crystal & system & method & remark & initial-state In 1s binding-energy shift (relative to its element's mean in the defect-free film) [eV] & initial-state In 1s binding-energy shift (relative to the same atom without the defect) [eV] \\
\hline
melt-quenched amorphous InGaZnO4 (quench rate 270 K/ps) & In atom (bonded to 5 O; 3.90 Å from the defect) at interstitial H (charge -1; as H on metal; nearest metals Zn at 1.6 Å, Zn at 1.8 Å, In at 2.7 Å, Zn at 3.2 Å and Zn at 3.6 Å) & r²SCAN & not checked against measurements; a learned potential made the glass; the structure isn't a minimum in HSE06; usually not the lowest form at this charge; without the cell's charged background, about 0.2 eV higher per unit of positive charge; with the core hole its sign may differ & -0.26 & -0.37 \\